{"compound": "monoclinic ZrO2", "space_group": "P21/c", "system": "Al on Zr's site next to C on O's site, charge +1, on the O site with 3 Zr at 2.05 to 2.16 Å", "method": "DFT (r2SCAN)", "remark": "such values missed their lab check", "initial-state O 1s binding-energy shift from the perfect crystal (mean over 2 atoms 3.1 Å from the defect's centre) [eV]": 0.28, "initial-state O 1s binding-energy shift from the perfect crystal (one atom 3.4 Å from the defect's centre, the lower in value of 2 sorts there) [eV]": 0.09, "initial-state O 1s binding-energy shift from the perfect crystal (one atom 3.4 Å from the defect's centre, the higher in value of 2 sorts there) [eV]": 0.29, "initial-state O 1s binding-energy shift from the perfect crystal (one atom 3.5 Å from the defect's centre) [eV]": 0.46, "initial-state O 1s binding-energy shift from the perfect crystal (one atom 4.3 Å from the defect's centre) [eV]": 0.13, "initial-state O 1s binding-energy shift from the perfect crystal (one atom 5.3 Å from the defect's centre) [eV]": 0.45}
{"compound": "monoclinic HfO₂", "space_group": "P2₁/c", "system": "complex of a Ca-for-Hf substitution and interstitial Cu (Ca_{Hf}–Cuᵢ), charge state +1", "method": "DFT (r2SCAN)", "remark": "such values missed their lab check", "initial-state O 1s binding-energy shift from the perfect crystal (one atom 2.8 Å from the defect's centre, the higher in value of 2 sorts there) [eV]": 1.57, "initial-state O 1s binding-energy shift from the perfect crystal (one atom 3.2 Å from the defect's centre) [eV]": -0.17, "initial-state O 1s binding-energy shift from the perfect crystal (one atom 3.3 Å from the defect's centre) [eV]": -0.34, "initial-state O 1s binding-energy shift from the perfect crystal (one atom 3.6 Å from the defect's centre) [eV]": 0.36, "initial-state O 1s binding-energy shift from the perfect crystal (one atom 4.1 Å from the defect's centre) [eV]": 0.36, "initial-state O 1s binding-energy shift from the perfect crystal (one atom 5.4 Å from the defect's centre) [eV]": 0.48}
{"compound": "α-quartz GeO₂", "system": "complex of interstitial H and interstitial H (Hᵢ–Hᵢ), charge state 0", "method": "DFT (r2SCAN)", "remark": "such values missed their lab check", "initial-state O 1s binding-energy shift from the perfect crystal (mean over 2 atoms 2.3 Å from the defect's centre) [eV]": -0.15, "initial-state O 1s binding-energy shift from the perfect crystal (mean over 2 atoms 2.4 Å from the defect's centre) [eV]": -0.07, "initial-state Ge 2p binding-energy shift from the perfect crystal (mean over 2 atoms 2.6 Å from the defect's centre) [eV]": 0.04, "initial-state O 1s binding-energy shift from the perfect crystal (mean over 2 atoms 2.7 Å from the defect's centre) [eV]": 0.01, "initial-state Ge 2p binding-energy shift from the perfect crystal (mean over 2 atoms 2.9 Å from the defect's centre) [eV]": 0.02, "initial-state O 1s binding-energy shift from the perfect crystal (mean over 2 atoms 2.9 Å from the defect's centre) [eV]": -0.01}
{"compound": "beta-Ga2O3", "space_group": "C2/m", "system": "Ti on Ga's site next to interstitial O, charge +1, on the Ga site with 6 O at 1.94 to 2.07 Å and the O site with 3 Ga at 1.84 to 1.94 Å", "method": "DFT (r2SCAN)", "remark": "such values missed their lab check", "initial-state O 1s binding-energy shift from the perfect crystal (one atom 1.0 Å from the defect's centre) [eV]": 2.52, "initial-state O 1s binding-energy shift from the perfect crystal (one atom 1.5 Å from the defect's centre) [eV]": 2.89, "initial-state O 1s binding-energy shift from the perfect crystal (one atom 2.1 Å from the defect's centre, the lower in value of 2 sorts there) [eV]": 0.45, "initial-state O 1s binding-energy shift from the perfect crystal (one atom 2.1 Å from the defect's centre, the higher in value of 2 sorts there) [eV]": 0.86, "initial-state O 1s binding-energy shift from the perfect crystal (one atom 2.5 Å from the defect's centre) [eV]": 0.69, "initial-state O 1s binding-energy shift from the perfect crystal (one atom 2.6 Å from the defect's centre) [eV]": 0.42}
{"compound": "A-type La₂O₃", "system": "complex of a Ge-for-La substitution and a Ge-for-La substitution (Ge_{La}–Ge_{La}), net charge -2, at the O lattice position having 4 La atoms 2.37 to 2.45 Å away", "method": "DFT (r2SCAN)", "remark": "such values missed their lab check", "initial-state O 1s binding-energy shift from the perfect crystal (one atom 5.2 Å from the defect's centre) [eV]": -0.27, "initial-state O 1s binding-energy shift from the perfect crystal (one atom 6.2 Å from the defect's centre) [eV]": -0.41}
{"compound": "HfZrO4", "space_group": "Pc", "system": "La on Hf's site next to N on O's site, polar orthorhombic phase, Hf and Zr in alternate (001) planes, charge +2, on the O site with 2 Hf at 2.12 to 2.24 Å and 2 Zr at 2.15 to 2.26 Å", "method": "DFT (r2SCAN)", "remark": "such values missed their lab check", "initial-state O 1s binding-energy shift from the perfect crystal (one atom 2.3 Å from the defect's centre) [eV]": 0.32, "initial-state O 1s binding-energy shift from the perfect crystal (one atom 2.4 Å from the defect's centre, the lower in value of 2 sorts there) [eV]": -0.05, "initial-state O 1s binding-energy shift from the perfect crystal (one atom 2.4 Å from the defect's centre, the higher in value of 2 sorts there) [eV]": 2.46, "initial-state O 1s binding-energy shift from the perfect crystal (one atom 2.6 Å from the defect's centre) [eV]": 2.41, "initial-state O 1s binding-energy shift from the perfect crystal (one atom 2.8 Å from the defect's centre) [eV]": 0.46, "initial-state O 1s binding-energy shift from the perfect crystal (one atom 2.9 Å from the defect's centre) [eV]": 0.04}
{"compound": "α-quartz SiO₂", "space_group": "P3₂21", "system": "complex of a B-for-Si substitution and interstitial Cu (B_{Si}–Cuᵢ), charge state 0", "method": "DFT (r2SCAN)", "remark": "such values missed their lab check", "initial-state O 1s binding-energy shift from the perfect crystal (one atom 1.2 Å from the defect's centre, the lower in value of 2 sorts there) [eV]": -0.21, "initial-state O 1s binding-energy shift from the perfect crystal (one atom 1.2 Å from the defect's centre, the higher in value of 2 sorts there) [eV]": -0.14, "initial-state O 1s binding-energy shift from the perfect crystal (one atom 2.3 Å from the defect's centre) [eV]": -0.89, "initial-state O 1s binding-energy shift from the perfect crystal (one atom 2.5 Å from the defect's centre) [eV]": -0.90, "initial-state Si 2p binding-energy shift from the perfect crystal (one atom 2.7 Å from the defect's centre) [eV]": -0.04, "initial-state Si 2p binding-energy shift from the perfect crystal (one atom 2.8 Å from the defect's centre) [eV]": -0.08}
{"compound": "rhombohedral LaAlO₃", "space_group": "R3̄c", "system": "complex of a Mg-for-Al substitution and interstitial H (Mg_{Al}–Hᵢ), charge state 0", "method": "DFT (r2SCAN)", "remark": "such values missed their lab check", "initial-state O 1s binding-energy shift from the perfect crystal (one atom 3.3 Å from the defect's centre) [eV]": 0.01, "initial-state O 1s binding-energy shift from the perfect crystal (one atom 3.6 Å from the defect's centre) [eV]": 0.00, "initial-state O 1s binding-energy shift from the perfect crystal (one atom 3.7 Å from the defect's centre) [eV]": -0.01}